Simulation summary

With r2SCAN, we obtain for Cu2Ni5Mn [I4/mmm] (remark: doubtful: it includes the strain energy of another functional's geometry) a ΔHf of -0.07 eV per atom.